Simulation summary

When Na2Sm3Hg2Tl2 (I4/mmm) is calculated with r2SCAN meta-GGA (remark: 4f moments left out), the magnetic moment is 0.1 μB/atom.